Computed values

[r2SCAN] Ag6SiO4(SeO4) (space group I4_1/amd), neutral vacant Se site (Va_Se), Se-rich: unrelaxed formation energy = 10.36 eV